1. Pd₂B (space group Pnnm, No. 58), point defect Cd_{Pd}, 1 of 16 replaced: r2SCAN meta-GGA mean density of states in a window of roughly ±0.4 eV centred on EF 0.236 states/eV per atom